B3LYP-D4/C-PCM with no outer waters gives [Co(C3H4N2)(H2O)5]³⁺(aq) (octahedral, singlet, ligand bound by 1 ring N, protonated at ring N; ligand, in any protonation state: pyrazole) a Co–N_ring bond distance of 1.907 Å, a distance from Co to the nearest coordinated water oxygen of 1.912 Å and a maximum Co–O(water) bond length of 1.943 Å. B3LYP-D4/C-PCM with no outer waters predicts that [Co(C2H3N3)(H2O)5]³⁺(aq) (octahedral, singlet, ligand bound by 1 ring N, protonated at ring N; ligand, in any protonation state: 1,2,4-triazole) has a Co–N_ring bond distance of 1.899 Å, a distance from Co to the nearest coordinated water oxygen of 1.910 Å and a maximum Co–O(water) bond length of 1.939 Å.